First-principles data

compound; space group; method; average volume per atom [Å³ per atom]
C28H12F2I2N4S12; P-1; r2SCAN+rVV10; 13.9
CaEu2IrO6; P2_1/c, monoclinic; DFT (r2SCAN); 13.2
Sr2ZnRuO6; C2/m, monoclinic; DFT (r2SCAN); 12.2
Li2YNpCl8; P2/m; r2SCAN+rVV10; 25.1